Calculated properties

DFT-r2SCAN gives AgCd2(PO4)2 in P-1, triclinic a total magnetic moment per atom of 0.00 μB per atom.
r2SCAN+U gives RaGd2CoO5 in Immm, orthorhombic a total magnetic moment per atom of 0.00 μB per atom.